Relaxed structures from a DFT study of Ga on Zn's site in MgZn7Se8 (F-43m)

They can include metastable forms and reference structures, such as a clean host or a free molecule. Learned potentials proposed many of the starting structures, and made any amorphous part.

A periodic cell (GaMg4Se32Zn27, charge +1), relaxed in r2SCAN with forces of up to 0.12 eV/Å left:
64
Lattice="0 11.4043 0 -11.4043 0 0 0 0 11.4043" pbc="T T T"
Zn -0.001 5.715 -0.001
Se -4.269 1.444 1.423
Se -9.936 1.471 1.448
Se -7.152 4.254 1.439
Se -1.428 4.288 1.426
Se -9.963 7.136 1.423
Se -4.231 7.176 1.442
Se -7.117 9.979 1.426
Se -1.446 9.96 1.445
Zn -8.557 0.006 2.835
Zn -2.833 0.013 2.831
Zn -11.401 2.85 2.835
Zn -5.737 2.839 2.822
Zn -8.566 5.669 2.823
Zn -2.832 5.743 2.83
Zn -11.394 8.573 2.832
Zn -5.665 8.572 2.833
Se -7.161 1.463 4.234
Se -9.943 4.245 4.234
Se -1.443 7.175 4.23
Se -4.23 9.963 4.229
Se -1.425 1.444 4.268
Se -4.289 4.301 4.289
Se -7.103 7.112 4.292
Se -9.964 9.982 4.269
Mg -5.691 0.013 5.689
Zn -0.001 0.003 5.69
Zn -8.576 2.831 5.669
Zn -2.823 2.839 5.737
Mg -11.392 5.715 5.69
Ga -5.7 5.702 5.701
Zn -8.566 8.582 5.735
Zn -2.833 8.573 5.663
Se -9.974 1.433 7.12
Se -7.107 4.299 7.106
Se -4.292 7.113 7.103
Se -1.428 9.979 7.116
Se -4.235 1.463 7.16
Se -1.44 4.254 7.151
Se -9.943 7.172 7.16
Se -7.153 9.966 7.151
Zn -8.552 0.011 8.55
Zn -2.837 0.006 8.556
Zn -5.669 2.83 8.575
Zn -11.396 2.855 8.55
Zn -8.576 5.736 8.575
Zn -2.823 5.669 8.565
Zn -11.402 8.57 8.555
Zn -5.736 8.582 8.565
Se -1.449 1.47 9.934
Se -4.235 4.245 9.941
Se -7.161 7.171 9.942
Se -9.936 9.957 9.934
Se -7.122 1.434 9.972
Se -9.974 4.285 9.972
Se -1.424 7.136 9.961
Se -4.27 9.982 9.962
Mg -11.393 0.013 11.392
Zn -5.691 0.003 11.403
Zn -2.836 2.85 11.399
Zn -8.552 2.855 11.395
Mg -5.691 5.715 11.391
Zn -8.557 8.57 11.4
Zn -2.833 8.573 11.392

A periodic cell (GaMg4Se32Zn27, charge -1), relaxed in r2SCAN:
64
Lattice="0 11.4043 0 -11.4043 0 0 0 0 11.4043" pbc="T T T"
Zn -2.864 2.831 0.005
Zn -8.575 8.543 0.005
Zn -2.871 8.535 0.021
Mg -0.01 11.396 0.009
Se -4.279 1.391 1.412
Se -1.393 4.254 1.392
Se -10.016 7.127 1.411
Se -7.152 10.013 1.392
Se -9.953 1.453 1.453
Se -7.171 4.235 1.47
Se -4.261 7.144 1.47
Se -1.468 9.938 1.467
Zn -5.731 2.776 2.837
Zn -2.838 5.628 2.836
Zn -8.628 5.677 2.837
Zn -5.776 8.569 2.836
Zn -0.006 2.83 2.862
Zn -0.022 8.534 2.87
Zn -8.576 11.399 2.862
Zn -2.871 11.385 2.87
Se -4.197 4.08 4.195
Se -7.325 7.21 4.194
Se -7.198 1.443 4.266
Se -1.413 1.39 4.278
Se -9.962 4.208 4.265
Se -1.472 7.144 4.26
Se -4.261 9.935 4.26
Se -10.016 9.993 4.278
Ga -4.825 6.58 4.825
Zn -11.381 0.026 5.715
Mg -5.712 0.003 5.712
Zn -2.839 2.777 5.729
Mg -11.402 5.694 5.711
Zn -8.628 8.568 5.728
Zn -8.486 2.92 5.786
Zn -2.836 8.57 5.776
Se -7.014 4.392 7.013
Se -9.96 1.447 7.133
Se -4.267 1.444 7.197
Se -1.472 4.236 7.169
Se -9.962 7.14 7.197
Se -7.17 9.935 7.169
Se -1.392 10.014 7.151
Se -4.195 7.211 7.324
Zn -5.787 2.921 8.484
Zn -8.486 5.619 8.485
Zn -8.557 0.004 8.556
Zn 0 2.849 8.556
Zn -2.838 5.677 8.627
Zn -0.006 8.543 8.575
Zn -5.73 8.568 8.628
Zn -2.863 11.399 8.575
Se -7.133 1.447 9.958
Se -1.455 1.454 9.952
Se -4.267 4.209 9.96
Se -9.961 4.272 9.958
Se -7.197 7.139 9.961
Se -1.413 7.127 10.014
Se -9.952 9.952 9.951
Se -4.279 9.993 10.015
Zn -5.716 0.025 11.38
Zn -8.558 2.849 11.401
Zn -11.382 5.69 11.38
Mg -5.712 5.693 11.403

A periodic cell (GaMg4Se32Zn27, atomic moments summing to 0.7 μB), relaxed in r2SCAN:
64
Lattice="0 11.4043 0 -11.4043 0 0 0 0 11.4043" pbc="T T T"
Zn -2.845 8.562 0.009
Se -4.257 1.418 1.407
Se -9.934 1.473 1.438
Se -1.4 4.284 1.398
Se -9.988 7.149 1.409
Se -7.123 10.006 1.399
Se -1.451 9.956 1.45
Se -7.157 4.248 1.457
Se -4.239 7.166 1.462
Zn -8.561 0.004 2.831
Zn -5.707 2.812 2.814
Zn 0 2.846 2.83
Zn -8.593 5.698 2.815
Zn -2.824 5.696 2.824
Zn -5.709 8.581 2.823
Zn -0.01 8.562 2.844
Zn -2.846 11.397 2.844
Se -7.166 1.455 4.231
Se -9.952 4.24 4.23
Se -4.208 4.187 4.208
Se -7.218 7.197 4.207
Se -1.463 7.166 4.238
Se -4.239 9.942 4.238
Se -1.409 1.417 4.255
Se -9.988 9.996 4.256
Zn -11.39 0.016 5.683
Mg -5.697 0.005 5.696
Zn -8.569 2.837 5.683
Zn -2.815 2.812 5.706
Mg -11.4 5.708 5.696
Ga -5.661 5.745 5.661
Zn -8.593 8.589 5.707
Zn -2.824 8.581 5.708
Se -9.976 1.431 7.121
Se -7.15 4.254 7.15
Se -1.401 10.006 7.121
Se -4.232 1.455 7.164
Se -1.458 4.248 7.156
Se -9.952 7.174 7.165
Se -4.207 7.197 7.218
Se -7.157 9.948 7.157
Zn -8.542 0.017 8.54
Zn -11.39 2.865 8.54
Zn -2.832 0.005 8.559
Zn -5.683 2.836 8.569
Zn -8.569 5.721 8.567
Zn -2.814 5.699 8.593
Zn -5.707 8.589 8.593
Zn 0 8.576 8.559
Se -1.439 1.473 9.933
Se -4.232 4.241 9.949
Se -9.934 9.967 9.932
Se -7.122 1.43 9.975
Se -9.977 4.284 9.975
Se -7.166 7.174 9.95
Se -1.409 7.15 9.988
Se -4.257 9.997 9.987
Mg -11.397 0.009 11.396
Zn -5.684 0.016 11.389
Zn -2.832 2.847 11.401
Zn -8.543 2.865 11.388
Zn -11.39 5.723 11.389
Mg -5.697 5.709 11.4
Zn -8.562 8.575 11.401

A periodic cell (GaMg4Se32Zn27, charge +1), relaxed in r2SCAN with forces of up to 0.11 eV/Å left:
64
Lattice="0 11.4043 0 -11.4043 0 0 0 0 11.4043" pbc="T T T"
Se -4.287 1.424 1.422
Se -1.401 4.261 1.441
Se -9.974 7.146 1.418
Se -1.458 9.945 1.449
Se -7.134 9.986 1.425
Se -9.958 1.486 1.479
Se -7.159 4.248 1.454
Se -4.233 7.157 1.461
Zn -5.707 2.854 2.848
Zn -8.537 5.729 2.812
Zn -5.706 8.549 2.849
Zn -0.013 8.555 2.848
Zn -2.872 11.382 2.813
Ga -0.004 2.849 2.853
Zn -2.871 5.721 2.89
Zn -8.54 11.376 2.89
Se -7.163 1.465 4.237
Se -9.957 4.224 4.216
Se -1.462 7.173 4.244
Se -4.237 9.948 4.236
Se -1.407 1.442 4.259
Se -4.285 4.279 4.277
Se -7.135 7.125 4.273
Se -9.978 9.966 4.278
Mg -5.696 0.004 5.697
Zn -8.54 2.812 5.731
Zn -2.871 2.888 5.725
Zn -5.709 5.712 5.711
Mg -0.017 5.72 5.708
Zn -8.54 8.551 5.719
Zn -2.866 8.552 5.712
Zn -11.369 11.38 5.727
Se -9.979 1.423 7.142
Se -7.134 4.278 7.117
Se -4.28 7.129 7.13
Se -1.426 9.983 7.122
Se -4.238 1.466 7.157
Se -1.458 4.253 7.161
Se -9.944 7.162 7.155
Se -7.15 9.952 7.154
Zn -8.541 5.72 8.545
Zn -5.706 2.855 8.554
Zn -0.013 2.855 8.553
Zn -2.86 5.706 8.556
Zn -11.402 8.551 8.555
Zn -5.706 8.556 8.55
Zn -8.541 11.386 8.556
Zn -2.865 11.395 8.552
Se -1.463 1.458 9.934
Se -4.235 4.241 9.949
Se -7.154 7.165 9.941
Se -9.944 9.951 9.945
Se -7.135 1.429 9.979
Se -9.974 4.285 9.961
Se -1.424 7.124 9.983
Se -4.28 9.977 9.975
Zn -2.873 2.812 11.386
Zn -8.537 2.889 11.377
Zn -11.366 5.724 11.384
Mg -5.695 5.709 11.398
Zn -8.542 8.56 11.387
Zn -2.86 8.551 11.399
Zn -5.712 11.394 11.393
Mg -0.017 11.398 11.387

A periodic cell (GaMg4Se32Zn27, charge -1), relaxed in r2SCAN:
64
Lattice="0 11.4043 0 -11.4043 0 0 0 0 11.4043" pbc="T T T"
Mg -11.375 0.032 0.021
Zn -5.701 0.017 0.019
Zn -8.507 2.868 0.017
Zn -11.386 5.734 0.005
Zn -8.571 8.557 0.026
Zn -2.832 8.555 0.018
Se -9.759 1.396 1.439
Se -4.3 1.449 1.441
Se -1.514 4.438 1.376
Se -7.099 9.959 1.427
Se -7.139 4.283 1.47
Se -9.95 7.118 1.451
Se -4.261 7.193 1.462
Se -1.427 9.907 1.473
Ga -0.9 1.959 1.924
Zn -5.725 2.87 2.87
Zn -8.608 5.619 2.946
Zn -2.878 5.77 2.884
Zn -11.379 8.529 2.874
Zn -5.728 8.529 2.869
Zn -8.467 11.388 2.888
Zn -2.837 11.391 2.881
Se -10.036 4.129 4.137
Se -4.249 9.918 4.248
Se -7.135 1.476 4.292
Se -4.28 4.306 4.296
Se -7.144 7.116 4.29
Se -1.444 7.171 4.282
Se -9.947 9.981 4.292
Se -1.465 1.396 4.409
Zn -8.614 2.943 5.638
Mg -11.326 5.633 5.628
Zn -11.372 0 5.735
Zn -2.859 2.883 5.741
Zn -5.722 5.712 5.728
Zn -8.549 8.54 5.729
Zn -2.836 8.56 5.728
Mg -5.683 11.401 5.712
Se -9.94 1.44 7.131
Se -7.156 4.293 7.129
Se -4.28 7.145 7.139
Se -1.407 9.978 7.143
Se -4.251 1.471 7.172
Se -1.441 4.283 7.159
Se -9.944 7.133 7.152
Se -7.154 9.949 7.175
Zn -2.834 0.02 8.542
Zn -11.397 2.859 8.526
Zn -5.732 2.859 8.525
Zn -2.83 5.727 8.548
Zn -11.39 8.532 8.534
Zn -8.547 0.012 8.572
Zn -8.566 5.703 8.581
Zn -5.696 8.571 8.582
Se -1.454 1.483 9.908
Se -4.269 4.265 9.895
Se -9.951 9.937 9.937
Se -7.105 1.436 9.97
Se -9.978 4.271 9.996
Se -7.167 7.178 9.955
Se -1.413 7.151 9.97
Se -4.255 10 9.99
Zn -2.879 2.897 11.38
Mg -5.692 5.717 11.403

A periodic cell (GaMg4Se32Zn27, atomic moments summing to 0.7 μB), relaxed in r2SCAN:
64
Lattice="0 11.4043 0 -11.4043 0 0 0 0 11.4043" pbc="T T T"
Se -1.534 4.365 1.337
Se -9.868 1.392 1.418
Se -4.284 1.423 1.419
Se -9.981 7.124 1.426
Se -4.256 7.187 1.445
Se -7.125 9.964 1.412
Se -7.158 4.247 1.455
Se -1.457 9.947 1.454
Ga -11.402 2.886 2.817
Zn -5.704 8.563 2.839
Zn -2.874 11.382 2.843
Zn -5.71 2.848 2.854
Zn -8.524 5.728 2.85
Zn -2.896 5.738 2.852
Zn -0.008 8.548 2.853
Zn -8.52 11.363 2.865
Se -7.158 1.454 4.248
Se -1.463 7.157 4.243
Se -4.246 9.935 4.245
Se -1.463 1.377 4.325
Se -9.867 4.285 4.31
Se -4.284 4.282 4.278
Se -7.11 7.148 4.278
Se -9.974 9.967 4.282
Mg -5.691 0.001 5.702
Zn -8.52 2.837 5.743
Zn -2.874 2.859 5.725
Mg -11.399 5.718 5.715
Zn -5.713 5.705 5.711
Zn -8.544 8.547 5.716
Zn -2.854 8.549 5.706
Zn -11.396 11.374 5.732
Se -9.973 1.42 7.138
Se -7.124 4.29 7.143
Se -4.281 7.134 7.123
Se -1.432 9.969 7.137
Se -4.246 1.457 7.172
Se -1.456 4.247 7.159
Se -9.935 7.165 7.168
Se -7.152 9.949 7.157
Zn -5.704 2.863 8.543
Zn -2.854 5.712 8.542
Zn -11.39 8.56 8.545
Zn -0.008 2.848 8.557
Zn -8.557 5.705 8.564
Zn -5.708 8.551 8.554
Zn -8.544 11.391 8.559
Zn -2.855 11.399 8.557
Se -1.464 1.459 9.948
Se -4.256 4.257 9.919
Se -7.16 7.162 9.945
Se -9.936 9.939 9.941
Se -7.11 1.425 9.959
Se -9.981 4.276 9.982
Se -1.43 7.155 9.95
Se -4.281 9.982 9.972
Zn -8.524 2.851 11.379
Zn -2.896 2.85 11.368
Mg -5.697 5.705 11.401
Zn -0.011 5.734 11.371
Zn -8.557 8.543 11.401
Zn -2.854 8.563 11.394
Mg -11.399 11.392 11.388
Zn -5.713 11.394 11.401

A periodic cell (GaMg4Se32Zn27, charge -1), relaxed in r2SCAN:
64
Lattice="0 11.4043 0 -11.4043 0 0 0 0 11.4043" pbc="T T T"
Zn -2.805 2.941 0.058
Zn -0.1 5.648 0.054
Se -9.877 1.41 1.325
Se -4.294 1.44 1.383
Se -7.158 4.262 1.44
Se -9.999 7.124 1.392
Se -4.233 7.154 1.44
Se -7.094 9.946 1.391
Se -1.357 4.202 1.5
Se -1.483 9.944 1.458
Zn -5.682 2.868 2.834
Zn -2.805 5.644 2.761
Zn -8.544 5.74 2.819
Zn -5.69 8.521 2.832
Zn -0.018 8.517 2.839
Zn -8.523 11.367 2.793
Zn -2.937 11.385 2.832
Ga -10.46 1.885 3.817
Se -7.135 1.478 4.224
Se -1.494 7.156 4.226
Se -9.976 9.925 4.246
Se -4.284 9.921 4.243
Se -1.634 1.409 4.293
Se -4.294 4.318 4.262
Se -9.878 4.377 4.292
Se -7.12 7.145 4.265
Zn -0.019 0.054 5.648
Mg -5.715 0.004 5.699
Zn -8.524 2.91 5.739
Zn -2.936 2.87 5.723
Zn -5.7 5.729 5.686
Mg -0.038 5.718 5.701
Zn -8.578 8.525 5.696
Zn -2.839 8.574 5.687
Se -4.276 7.159 7.114
Se -1.407 9.997 7.109
Se -9.976 1.456 7.18
Se -4.284 1.458 7.186
Se -1.483 4.244 7.163
Se -7.093 4.311 7.16
Se -9.974 7.167 7.17
Se -7.196 9.954 7.153
Zn -2.838 0.015 8.533
Zn -2.867 5.721 8.545
Zn -5.721 8.573 8.533
Zn -8.578 0.007 8.581
Zn -5.69 2.87 8.585
Zn -0.017 2.863 8.589
Zn -8.582 5.712 8.558
Zn -0.033 8.552 8.555
Se -7.172 7.178 9.928
Se -9.974 9.938 9.939
Se -4.276 9.992 9.948
Se -7.12 1.437 9.961
Se -1.493 1.477 9.95
Se -9.998 4.31 9.983
Se -4.233 4.262 9.952
Se -1.44 7.13 9.977
Zn -5.701 0.016 11.378
Mg -0.039 0.001 11.39
Zn -8.544 2.882 11.367
Mg -5.706 5.72 11.386
Zn -8.582 8.549 11.393
Zn -2.867 8.561 11.386

A periodic cell (GaMg8Se64Zn55, charge +1), relaxed in r2SCAN:
128
Lattice="-11.4043 0 11.4043 0 11.4043 11.4043 -11.4043 11.4043 0" pbc="T T T"
Ga 0 2.852 2.852
Zn -8.555 5.699 2.854
Zn -2.873 5.728 2.889
Zn -5.7 8.552 2.858
Zn -8.531 11.378 2.89
Se -4.283 4.274 4.276
Se -7.127 7.125 4.276
Se -9.976 9.963 4.279
Se -12.813 12.84 4.264
Zn -8.554 2.854 5.699
Zn -2.874 2.889 5.727
Zn -5.709 5.711 5.713
Mg -0.023 5.719 5.723
Zn -8.541 8.541 5.716
Zn -2.855 8.561 5.709
Zn -11.365 11.38 5.728
Mg -5.692 11.395 5.709
Zn -8.53 14.217 5.731
Se -7.128 4.272 7.128
Se -4.273 7.127 7.129
Se -12.829 9.982 7.124
Se -9.976 12.827 7.143
Se -9.948 7.157 7.161
Se -7.157 9.943 7.163
Se -15.64 12.86 7.154
Se -12.859 15.645 7.171
Zn -8.542 5.713 8.544
Zn -2.856 11.398 8.546
Zn -5.699 2.858 8.552
Zn -2.855 5.709 8.561
Zn -17.107 8.554 8.555
Zn -11.396 8.554 8.553
Zn -5.7 8.553 8.555
Zn -0.002 8.554 8.554
Zn -14.252 11.409 8.56
Zn -8.54 11.392 8.566
Zn -5.699 14.248 8.555
Zn -11.406 14.257 8.574
Zn -8.555 17.108 8.562
Se -7.157 7.159 9.947
Se -9.946 9.944 9.948
Se -15.644 15.644 9.945
Se -9.978 4.275 9.967
Se -12.83 7.123 9.983
Se -15.679 9.978 9.979
Se -4.273 9.976 9.978
Se -18.535 12.829 9.983
Se -7.127 12.83 9.981
Se -12.862 12.86 9.951
Se -9.975 15.679 9.982
Se -12.826 18.53 9.98
Zn -8.53 2.887 11.377
Zn -11.367 5.729 11.379
Mg -5.693 5.705 11.398
Zn -2.856 8.546 11.399
Zn -14.253 8.561 11.408
Zn -8.541 8.563 11.395
Zn -17.101 11.407 11.408
Mg -11.4 11.405 11.408
Zn -5.709 11.394 11.396
Mg -0.024 11.382 11.386
Zn -2.873 14.218 11.38
Zn -14.252 14.259 11.407
Zn -8.556 14.254 11.41
Zn -11.406 17.104 11.408
Mg -5.706 17.101 11.408
Zn -8.555 19.951 11.405
Se -12.814 4.261 12.842
Se -9.978 7.138 12.831
Se -18.538 9.981 12.832
Se -7.128 9.977 12.834
Se -15.677 12.829 12.831
Se -4.284 12.829 12.831
Se -12.829 15.678 12.832
Se -9.976 18.528 12.832
Se -15.641 7.154 12.862
Se -12.864 9.947 12.863
Se -21.365 12.874 12.876
Se -9.946 12.862 12.864
Se -18.56 15.644 12.866
Se -7.163 15.647 12.864
Se -15.646 18.563 12.864
Se -12.86 21.339 12.864
Zn -8.529 5.731 14.22
Zn -5.698 8.555 14.249
Zn -2.873 11.38 14.218
Zn -11.406 8.574 14.258
Zn -14.252 11.408 14.259
Zn -8.555 11.41 14.254
Zn -17.088 14.256 14.256
Zn -11.402 14.256 14.255
Zn -5.72 14.256 14.256
Zn -14.252 17.106 14.253
Zn -11.406 19.939 14.256
Se -12.858 7.167 15.649
Se -15.644 9.944 15.645
Se -18.557 12.862 15.648
Se -7.16 12.861 15.65
Se -21.361 15.633 15.637
Se -9.944 15.645 15.647
Se -15.639 21.354 15.649
Se -9.975 9.98 15.681
Se -12.829 12.83 15.681
Se -15.677 15.68 15.682
Se -18.535 18.528 15.682
Se -12.862 18.56 15.651
Zn -8.555 8.562 17.107
Zn -11.405 11.408 17.105
Mg -5.705 11.404 17.104
Zn -14.252 14.253 17.105
Zn -17.1 17.104 17.105
Mg -11.4 17.101 17.104
Zn -14.251 19.952 17.104
Se -12.827 9.977 18.533
Se -9.975 12.829 18.53
Se -18.537 15.679 18.53
Se -15.679 18.531 18.533
Se -15.646 12.863 18.565
Se -12.864 15.647 18.563
Se -21.345 18.562 18.563
Se -18.563 21.35 18.566
Zn -11.406 14.255 19.939
Zn -8.554 11.406 19.951
Zn -14.252 17.105 19.951
Se -12.859 12.862 21.343
Se -15.639 15.647 21.355
Se -18.562 18.563 21.353
Se -21.344 21.351 21.352

A periodic cell (GaMg8Se64Zn55, charge -1), relaxed in r2SCAN:
128
Lattice="-11.4043 0 11.4043 0 11.4043 11.4043 -11.4043 11.4043 0" pbc="T T T"
Ga -0.886 1.949 1.948
Zn -5.702 2.856 2.85
Zn -8.544 5.711 2.846
Zn -11.393 8.551 2.853
Zn -14.255 11.386 2.877
Se -4.276 4.284 4.277
Se -7.122 7.133 4.278
Se -9.963 9.983 4.272
Se -12.905 12.771 4.425
Zn -8.544 2.852 5.704
Mg -11.397 5.706 5.704
Zn -5.698 5.706 5.703
Zn -14.258 8.557 5.7
Zn -8.552 8.561 5.702
Mg -17.101 11.397 5.703
Zn -11.386 11.395 5.733
Zn -14.271 14.277 5.744
Se -7.123 4.28 7.132
Se -4.271 7.132 7.132
Se -12.829 9.961 7.138
Se -9.958 12.842 7.122
Se -9.937 7.162 7.163
Se -7.155 9.947 7.166
Se -15.66 12.86 7.172
Se -12.846 15.672 7.157
Zn -11.394 2.861 8.545
Zn -14.259 5.713 8.548
Zn -14.247 11.411 8.545
Zn -8.556 11.418 8.545
Zn -11.4 14.257 8.53
Zn -14.237 17.111 8.546
Zn -8.551 5.703 8.563
Zn -11.4 8.559 8.55
Zn -5.698 8.558 8.559
Zn -19.955 11.398 8.561
Zn -17.098 14.254 8.551
Se -9.934 9.945 9.944
Se -12.853 12.865 9.943
Se -15.638 15.653 9.939
Se -9.962 4.273 9.984
Se -12.829 7.143 9.958
Se -7.153 7.163 9.951
Se -15.671 9.977 9.968
Se -4.268 9.981 9.981
Se -18.501 12.823 9.954
Se -7.126 12.832 9.972
Se -9.972 15.683 9.967
Se -12.822 18.533 9.974
Zn -14.264 2.89 11.375
Zn -11.384 5.741 11.389
Zn -8.553 8.548 11.416
Zn -19.954 8.569 11.389
Zn -14.25 8.558 11.398
Mg -22.799 11.433 11.428
Zn -17.097 11.405 11.398
Mg -11.399 11.401 11.399
Zn -5.705 11.413 11.407
Zn -19.882 14.27 11.396
Zn -14.251 14.258 11.398
Zn -8.549 14.264 11.396
Mg -17.099 17.104 11.407
Zn -11.394 17.111 11.398
Zn -14.248 19.948 11.408
Se -12.89 4.42 12.772
Se -9.959 7.128 12.839
Se -18.503 9.957 12.82
Se -7.126 9.977 12.829
Se -21.164 12.814 12.797
Se -15.67 12.83 12.827
Se -4.293 12.834 12.829
Se -12.823 15.683 12.829
Se -9.965 18.534 12.824
Se -15.661 7.178 12.85
Se -12.858 9.946 12.862
Se -9.94 12.865 12.859
Se -18.543 15.674 12.878
Se -7.157 15.654 12.859
Se -15.645 18.561 12.863
Se -12.861 21.312 12.867
Zn -17.098 8.557 14.25
Zn -14.268 5.752 14.266
Zn -11.402 8.537 14.251
Zn -19.891 11.402 14.261
Zn -14.253 11.403 14.253
Zn -8.551 11.404 14.258
Zn -17.115 14.254 14.253
Zn -11.399 14.259 14.254
Zn -20.029 17.027 14.335
Zn -14.252 17.111 14.259
Zn -17.128 19.932 14.255
Se -21.457 15.519 15.51
Se -9.937 15.651 15.646
Se -15.676 21.317 15.644
Se -12.846 7.159 15.669
Se -15.639 9.942 15.652
Se -9.975 9.973 15.678
Se -12.825 12.832 15.68
Se -18.545 12.873 15.671
Se -7.156 12.863 15.65
Se -15.676 15.682 15.68
Se -18.549 18.516 15.675
Se -12.855 18.565 15.653
Zn -20.03 14.339 17.019
Mg -22.732 17.023 17.019
Zn -14.239 8.549 17.107
Mg -17.101 11.406 17.106
Zn -11.397 11.404 17.106
Zn -14.255 14.264 17.107
Zn -17.12 17.11 17.104
Zn -19.956 19.941 17.106
Se -12.825 9.977 18.531
Se -9.968 12.83 18.529
Se -18.549 15.678 18.51
Se -21.365 18.545 18.537
Se -15.684 18.534 18.526
Se -15.647 12.865 18.559
Se -12.859 15.657 18.562
Se -18.57 21.345 18.561
Zn -14.249 11.412 19.946
Zn -17.131 14.263 19.925
Zn -19.956 17.113 19.931
Zn -22.797 19.946 19.939
Zn -17.107 19.961 19.951
Se -12.859 12.872 21.31
Se -15.679 15.655 21.31
Se -18.568 18.567 21.339
Se -21.366 21.346 21.34
Mg -17.105 17.113 22.797

A periodic cell (GaMg8Se64Zn55, atomic moments summing to 0.7 μB), relaxed in r2SCAN:
128
Lattice="-11.4043 0 11.4043 0 11.4043 11.4043 -11.4043 11.4043 0" pbc="T T T"
Ga -0.029 2.816 2.845
Zn -5.705 2.853 2.853
Zn -8.553 5.704 2.851
Zn -11.404 8.556 2.852
Zn -5.707 8.559 2.853
Zn -8.527 11.386 2.861
Se -4.275 4.277 4.274
Se -7.128 7.127 4.278
Se -9.977 9.98 4.277
Se -12.916 12.756 4.369
Zn -8.552 2.853 5.702
Zn -2.883 2.862 5.733
Zn -5.705 5.702 5.702
Mg 0 5.713 5.711
Zn -14.254 8.558 5.699
Zn -8.553 8.552 5.704
Zn -11.399 11.382 5.727
Mg -5.695 11.397 5.708
Zn -8.535 14.247 5.715
Se -7.127 4.274 7.13
Se -4.274 7.124 7.129
Se -12.834 9.967 7.139
Se -9.976 12.829 7.127
Se -9.945 7.159 7.159
Se -7.161 9.941 7.164
Se -15.662 12.858 7.17
Se -12.86 15.647 7.158
Zn -8.552 5.704 8.549
Zn -11.402 8.559 8.545
Zn -14.256 11.41 8.55
Zn -5.706 14.251 8.547
Zn -8.551 0.004 8.552
Zn -5.7 2.85 8.551
Zn -11.405 2.854 8.554
Zn -17.108 8.558 8.551
Zn -5.701 8.551 8.557
Zn -8.552 11.404 8.556
Zn -11.405 14.257 8.554
Zn -14.251 17.108 8.555
Se -7.16 7.156 9.95
Se -9.945 9.945 9.945
Se -12.861 12.861 9.945
Se -15.644 15.647 9.942
Se -9.976 4.28 9.977
Se -12.836 7.146 9.96
Se -15.681 9.981 9.974
Se -4.274 9.977 9.982
Se -18.521 12.829 9.966
Se -7.128 12.827 9.98
Se -9.978 15.679 9.977
Se -12.828 18.533 9.979
Zn -8.519 2.868 11.372
Zn -11.399 5.741 11.369
Zn -19.958 8.557 11.403
Zn -14.259 8.561 11.402
Zn -8.55 8.559 11.403
Zn -17.107 11.407 11.402
Mg -11.403 11.403 11.405
Zn -5.702 11.407 11.407
Zn -14.255 14.257 11.401
Zn -8.554 14.258 11.406
Mg -17.095 17.107 11.402
Zn -11.404 17.108 11.405
Mg -5.708 17.106 11.401
Zn -14.249 19.961 11.407
Se -12.887 4.359 12.764
Se -9.976 7.132 12.826
Se -18.524 9.971 12.828
Se -7.126 9.978 12.832
Se -21.267 12.821 12.802
Se -15.68 12.83 12.829
Se -4.272 12.833 12.832
Se -12.832 15.679 12.831
Se -9.978 18.534 12.831
Se -15.665 7.176 12.856
Se -12.863 9.943 12.863
Se -9.945 12.862 12.863
Se -7.161 15.646 12.865
Se -18.558 15.651 12.861
Se -15.644 18.567 12.862
Se -12.859 21.357 12.867
Zn -8.528 5.728 14.238
Zn -14.285 5.736 14.256
Zn -11.406 8.555 14.255
Zn -5.699 8.555 14.254
Zn -14.255 11.405 14.254
Zn -8.553 11.408 14.256
Zn -2.874 11.385 14.254
Zn -17.104 14.257 14.255
Zn -11.403 14.258 14.254
Zn -14.254 17.111 14.256
Se -12.862 7.157 15.649
Se -15.644 9.942 15.649
Se -7.159 12.862 15.65
Se -9.943 15.646 15.648
Se -12.86 18.566 15.649
Se -15.659 21.34 15.649
Se -9.979 9.976 15.679
Se -12.83 12.83 15.68
Se -18.558 12.86 15.652
Se -21.3 15.688 15.67
Se -15.68 15.68 15.68
Se -18.525 18.54 15.679
Zn -14.252 8.554 17.108
Zn -8.553 8.557 17.105
Zn -11.404 11.407 17.107
Mg -5.703 11.402 17.106
Zn -14.255 14.258 17.107
Zn -17.106 17.11 17.104
Mg -11.403 17.103 17.106
Se -12.829 9.977 18.536
Se -9.979 12.831 18.534
Se -18.528 15.68 18.537
Se -15.681 18.536 18.529
Se -15.644 12.859 18.566
Se -12.862 15.647 18.568
Se -21.348 18.569 18.565
Se -18.567 21.35 18.565
Zn -14.251 11.407 19.961
Zn -19.959 17.111 19.956
Zn -14.257 17.111 19.952
Zn -22.805 19.959 19.958
Se -15.661 15.65 21.335
Se -18.567 18.568 21.347
Se -21.346 21.346 21.343
Se -12.859 12.865 21.359
Zn -14.276 14.261 22.788
Mg -22.804 22.797 22.796
